According to r2SCAN+rVV10, GdSc₂₂AlTe₁₂S₂₄ (#25) (anion: S) has a hydrolysis reaction energy ΔE for H₂S generation of -1.45 eV per H₂O.